At the r²SCAN+rVV10 with HSE06 band edges level, S-site Cl in BaTb2S4 (space group Pnma) (crystallographic site 4c, frac. coords. [0.48, 0.25, 0.28]) (remark: 4f levels left out) shows a transition level ε(+/0) measured from the VBM of 2.55 eV and a transition level ε(+/0) measured down from the CBM of 0.03 eV.